rVV10 predicts that WOI₄ (I4/m) has a lowest optical phonon at the zone centre (negative if imaginary) of 50.66 cm⁻¹.